First-principles data

With rev-vdW-DF2, we obtain for the reaction BH3* → BH2* + H* on Mo(321) precovered with 7.2 Br per nm² (1.11 nm² cell) (remark: not checked against measurements) a reaction energy E_rxn, non-interacting separate adsorbates of -0.49 eV.

Calculations on AlH(CH3)2* → AlH(CH3)* + CH3* on F-precovered, Al-terminated RuAl(100) (13.0 F/nm²) (lateral cell area: 1.07 nm²) with RPBE//rev-vdW-DF2 (remark: this method puts whole depositions too far uphill; the surface itself rearranges; a bond is so stretched that an adsorbate may be little more than its pieces; the layer rearranges into a higher form than its reference, and a lower one may exist) yield a reaction energy E_rxn, non-interacting separate adsorbates of -1.34 eV.

Calculations on the reaction Al-O + H2 → Al-H + H-O of one molecule with one Al-O bond in vitreous LaAlO3 (for one 1.76 Å Al–O bond chosen for a low-energy transition state, attacked Al bonded to 4 O, leaving O bonded to 1 Al and 3 La at 84°, 123° and 131° to that bond) with r2SCAN+rVV10 (remark: this method missed its lab check on reaction energies; a learned potential made the glass; other bonds change too; the search is unsure in glasses with a metal; the attacked bond doesn't fully break) yield an energy change on reaction, starting from the free gas and the gas-free glass (negative when favoured) of 0.32 eV.

Calculations on splitting of chemisorbed CH2CHNCH into adsorbed CHCHNCH and a hydrogen adatom on Al-terminated NiAl(100) with r2SCAN+rVV10//rev-vdW-DF2 (remark: not checked against measurements) yield a reaction energy E_rxn, non-interacting separate adsorbates of -0.30 eV.

With r2SCAN+rVV10//rev-vdW-DF2, we obtain for the reaction ZrCpCl3* → ZrCl3* + (Cp)* on Al-terminated D023-ZrAl3(110) (remark: this method puts whole depositions too far uphill) a reaction energy E_rxn, non-interacting separate adsorbates of 0.59 eV.

With rev-vdW-DF2, we obtain for the reaction Ta(NH2)Cp(CO)2* → TaCp(CO)2* + NH2* on N-terminated ε-TaN(10-11) (remark: this method puts whole depositions too far uphill; a pose with a barely broken bond is lower) a reaction energy E_rxn, non-interacting separate adsorbates of -0.74 eV.

With optB88-vdW//rev-vdW-DF2, we obtain for the surface reaction CH3OH* → CH2OH* + H* over Ir(211) in the presence of 1.6 adsorbed acac groups per nm² (1.82 nm² cell, acac: acetylacetonate) (remark: not checked against measurements; the layer has a lower arrangement that the search missed; the search may have missed a lower arrangement of the layer) a reaction energy E_rxn, non-interacting separate adsorbates of -0.45 eV.

With r2SCAN+rVV10, we obtain for the reaction Zn-O + HCl → Zn-Cl + H-O of one molecule with one Zn-O bond in amorphous Zn2SiO4 (mean over 3 typical bonds) (remark: this method missed its lab check on reaction energies; a learned potential made the glass; the search is unsure in glasses with a metal; many such bonds gave no path; at some sites the attacked bond doesn't fully break; at some sites it includes a lasting rearrangement of the glass) an energy change on reaction, starting from the free gas and the gas-free glass (negative when favoured) of 0.31 eV.

With optB88-vdW//rev-vdW-DF2, we obtain for the reaction ScI3* + SiH3* → ScI2* + SiH3I* on Sc/Si-terminated ScSi(010) (axes c < a < b) (remark: this method puts whole depositions too far uphill; a pose with a barely broken bond is lower) a reaction energy E_rxn, non-interacting separate adsorbates of 1.69 eV.

Calculations on the ligand transfer Cl* + Sn(acac)2 → acac* + SnCl(acac), which hands acac to a top Cu atom (originally bonded to 3 Cl) on CuCl(110) (A = 1.60 nm² per surface cell) with RPBE//r2SCAN+rVV10 (remark: not checked against measurements; the product has a lower form; the whole slab distorted, so it may not be the real surface) yield a reaction energy from the separated reactants to the separated products of 1.04 eV and a desorption energy (E_des) of the gas-phase product of -0.22 eV.

With optB88-vdW//rev-vdW-DF2, we obtain for the reaction NH3* → NH2* + H* on Rh(211) precovered with 1.7 (MeCp) per nm² (1.78 nm² cell) (remark: not checked against measurements; the layer has a lower arrangement that the search missed) a reaction energy E_rxn, non-interacting separate adsorbates of -0.53 eV.

With rev-vdW-DF2, we obtain for the reaction HfCpCl2* → HfCpCl* + Cl* on Hf/N-terminated HfN(100) (remark: this method puts whole depositions too far uphill) a reaction energy E_rxn, non-interacting separate adsorbates of 0.04 eV.